Calculated properties

Within PET-OMAD-S (machine-learned potential), Ca₅STe₄ (#119) is found to have a volume of 37.2 Å3/atom. KRbMg₃GeP₄ (#3) (uniaxial strain ε = +2.4% along [001]) was studied in PET-MAD-S 1.6+D3(BJ) (machine-learned potential) (remark: without LO-TO splitting), where its ω_max(Γ) equals 388 cm-1.